- zinc-blende InAs [F-43m], Mn on In's site, charge -1, 5 unpaired electrons: r2SCAN displacement of Mn from the lattice site 0.00 Å